Calculated properties

## Ga3In3P2As4 (space group Pm)
PET-OMat-S (machine-learned potential) results
mean atomic volume: 25.6 Å3/atom